First-principles data

GdCr2Si2 (space group I4/mmm) by hybrid DFT (HSE06) → DOS near EF (about ±0.2 eV) 0.306 states/eV per atom, spin polarization ratio near the Fermi energy -3.50 %, largest atomic spin magnetic moment 7.028 μ_B
MoAl (space group Fd-3m), (0 0 1) surface plane, 6.2 Å film by TM → DOS near EF (about ±0.2 eV) 0.615 states/eV per atom
Zr2PtSi2 (space group Immm), (100) surface, 7.6 Å film by r2SCAN+SOC → DOS near EF (about ±0.2 eV) 0.685 states/eV per atom
Ca2Au6Sb, thin film exposing the (10-10) face, about 11 Å thick (on the ordered crystal's own axes), with Cu for the outermost Au by hybrid DFT (HSE06) → DOS near EF (about ±0.2 eV) 0.316 states/eV per atom
Nb4W3 (space group R-3m), (0001) surface, 13.0 Å film by hybrid DFT (HSE06) → DOS near EF (about ±0.2 eV) 0.626 states/eV per atom
CaAl4 (space group I4/mmm), (100) surface, 10.7 Å film by r2SCAN+D4 → DOS near EF (about ±0.2 eV) 0.307 states/eV per atom
La6RhSn2 (space group P-62m), (10-10) surface plane, 22.0 Å film by SOGGA → DOS near EF (about ±0.2 eV) 1.149 states/eV per atom
Ni2SnSb, (010) film, about 10 Å thick (on the ordered crystal's own axes) by DFT (r2SCAN) → DOS near EF (about ±0.2 eV) 0.558 states/eV per atom
Mn2Ga2Ge (space group P-3m1), (10-10) surface plane, 3.5 Å film by DFT (PBEsol) → DOS near EF (about ±0.2 eV) 0.867 states/eV per atom, spin polarization ratio near the Fermi energy -18.47 %, largest atomic spin magnetic moment 3.085 μ_B
WNi3 (space group P63/mmc), (10-10) surface, 8.7 Å film by MS-B86bl → DOS near EF (about ±0.2 eV) 0.734 states/eV per atom
FeCo2Ni (space group R3m), (11-20) surface plane, 7.4 Å film by BEEF-vdW → DOS near EF (about ±0.2 eV) 1.073 states/eV per atom, spin polarization ratio near the Fermi energy -69.98 %, largest atomic spin magnetic moment 2.885 μ_B
Sc2SiSe (space group R-3m) by DFT (r2SCAN) → DOS near EF (about ±0.2 eV) 0.186 states/eV per atom, Fermi-surface average of vF 5.525 10⁵ m/s
TlCuF3 (space group I4/mcm), (1 0 0) surface plane, 11.9 Å film by r2SCAN+rVV10+SOC → DOS near EF (about ±0.2 eV) 0.257 states/eV per atom
MnFe2Ga (space group Immm), (0 1 0) surface plane, 4.0 Å film by HISS → DOS near EF (about ±0.2 eV) 0.305 states/eV per atom, spin polarization ratio near the Fermi energy 23.77 %, largest atomic spin magnetic moment 4.231 μ_B
TiPtPdAu (space group I-4m2) by DFT (r2SCAN) → DOS near EF (about ±0.2 eV) 0.373 states/eV per atom, Fermi-surface average of vF 5.003 10⁵ m/s
Sc6Zn5Sn, thin film exposing the (010) face, about 7 Å thick ({110} on the underlying cubic axes), with Lu for the outermost Sc by DFT (PBEsol) → DOS near EF (about ±0.2 eV) 0.788 states/eV per atom
CaIrNiP2 (space group I-4m2), (1 0 0) surface plane, 5.9 Å film by TM → DOS near EF (about ±0.2 eV) 0.535 states/eV per atom
Ir3Co (space group R-3m), (11-20) surface plane, 8.0 Å film by hybrid DFT (HSE06) → DOS near EF (about ±0.2 eV) 0.575 states/eV per atom, spin polarization ratio near the Fermi energy -10.23 %, largest atomic spin magnetic moment 2.433 μ_B
U2O2Te (space group I4/mmm) by HISS (remark: doubtful) → DOS near EF (about ±0.2 eV) 0.806 states/eV per atom, spin polarization ratio near the Fermi energy 98.30 %
ScPtAgIn, thin film exposing the (110) face, about 12 Å thick, with Li for the outermost Ag by hybrid DFT (HSE06) → DOS near EF (about ±0.2 eV) 0.395 states/eV per atom
Hf6MnZn5 (space group Immm), (0 0 1) surface plane, 6.8 Å film by HISS → DOS near EF (about ±0.2 eV) 0.762 states/eV per atom
BaIrPdIn2 (space group P4/nmm), (100) surface, 4.7 Å film by hybrid DFT (HSE06) (remark: doubtful) → DOS near EF (about ±0.2 eV) 0.378 states/eV per atom
Ni4Cu3Al (space group I4/mmm), (1 0 0) surface plane, 3.6 Å film by N12 → DOS near EF (about ±0.2 eV) 1.020 states/eV per atom
AgSn2Sb (space group R-3m) by r2SCAN+SOC → DOS near EF (about ±0.2 eV) 0.403 states/eV per atom, Fermi-surface average of vF 9.714 10⁵ m/s